Computed values

| Formula | System | Theory | Remark | E_seg,min (from a substitutional site in bulk RuAl, negative if bound) [eV] |
|---|---|---|---|---|
| RuAl (CsCl prototype), Σ5 (310)[001] symmetric tilt GB, Mn on Al site | 1 solute atom per 0.84 nm² | r2SCAN meta-GGA | not checked against measurements | -0.17 |